Relaxed structures from a DFT study of a free-standing 1.28 nm thick (0001) film of WC (P-6m2); 9 atomic layers, both faces W-terminated, with 6.8 Cl atoms/nm² adsorbed in an ordered layer on the top face

They can include metastable forms, forms that only their symmetry keeps from distorting, and reference structures, such as a clean host or a free molecule. Many lattices were held, and may come from another functional.

A film (8 C, 1 Cl and 10 W atoms), relaxed in PBEsol:
19
Lattice="4.3746 2.5257 0 -1.4582 2.5256 0 0 0 26.4" pbc="T T F"
W 1.415 2.509 7.621
W 4.331 2.509 7.621
C 1.416 0.825 8.968
C 2.874 3.351 8.968
W 1.415 2.508 10.397
W 4.331 2.508 10.397
C 1.415 0.825 11.811
C 2.872 3.35 11.811
W 1.415 2.508 13.222
W 4.331 2.508 13.22
C 2.873 3.35 14.642
C 1.414 0.824 14.65
W 1.415 2.509 16.045
W 4.33 2.508 16.043
C 1.406 0.82 17.499
C 2.878 3.353 17.477
W 1.459 2.534 18.833
W 4.293 2.487 18.822
Cl 1.41 0.822 20.585

A film (8 C, 1 Cl and 10 W atoms), relaxed in r2SCAN:
19
Lattice="4.3746 2.5257 0 -1.4582 2.5256 0 0 0 26.4" pbc="T T F"
W 1.415 2.508 7.584
W 4.331 2.508 7.584
C 1.415 0.825 8.941
C 2.873 3.35 8.941
W 1.415 2.508 10.378
W 4.331 2.509 10.378
C 1.416 0.825 11.801
C 2.873 3.35 11.8
W 1.415 2.509 13.217
W 4.332 2.509 13.215
C 2.874 3.351 14.649
C 1.416 0.825 14.658
W 1.416 2.509 16.056
W 4.331 2.509 16.053
C 1.406 0.82 17.525
C 2.876 3.352 17.497
W 4.288 2.483 18.848
W 1.464 2.537 18.862
Cl 1.405 0.819 20.645

A film (8 C, 1 Cl and 10 W atoms), relaxed in PBEsol:
19
Lattice="4.3746 2.5257 0 -1.4582 2.5256 0 0 0 26.4" pbc="T T F"
W 0.068 0.047 7.619
W 1.526 2.572 7.619
C 1.526 0.889 8.965
C 2.984 3.415 8.965
W 0.067 0.047 10.4
W 1.525 2.572 10.399
C 1.525 0.888 11.808
C 2.983 3.414 11.809
W 0.067 0.046 13.227
W 1.525 2.572 13.228
C 1.525 0.888 14.639
C 2.983 3.414 14.642
W 0.069 0.048 16.051
W 1.527 2.573 16.053
C 1.522 0.887 17.471
C 2.987 3.416 17.488
W 0.077 0.052 18.834
W 1.528 2.574 18.848
Cl 3.052 1.77 20.72

A film (8 C, 1 Cl and 10 W atoms), relaxed in r2SCAN:
19
Lattice="4.3746 2.5257 0 -1.4582 2.5256 0 0 0 26.4" pbc="T T F"
W 0.067 0.047 7.583
W 1.525 2.572 7.583
C 1.526 0.889 8.938
C 2.984 3.414 8.938
W 0.067 0.047 10.381
W 1.525 2.572 10.381
C 1.526 0.889 11.798
C 2.984 3.414 11.798
W 0.068 0.047 13.223
W 1.525 2.572 13.223
C 1.525 0.889 14.642
C 2.983 3.414 14.647
W 0.067 0.047 16.064
W 1.525 2.572 16.064
C 1.521 0.886 17.486
C 2.986 3.416 17.515
W 0.079 0.053 18.866
W 1.51 2.564 18.87
Cl 3.07 1.78 20.787
